DFT results

r2SCAN gives CaInMg₂O (P4/mmm) a bulk modulus of 65 GPa. PBEsol gives Sn2HgO2Cl2 (C2/m) a bulk modulus of 26 GPa. PET-OMat-S (machine-learned potential) predicts that Hf4Ti2PdSb (Pm) has a bulk modulus of 113 GPa. HSE06 gives K₂PdTe₂ (Cmc2₁) a bulk modulus of 23 GPa.